When AuC6F5 [Cmcm] is calculated with r²SCAN+D3(BJ), the formation energy is -0.67 eV per atom.

We ran HSE06 on MnCaPH [P6_3mc] (remark: not the ground state; doubtful: it includes the strain energy of another functional's geometry) and found that its formation energy is -0.64 eV per atom.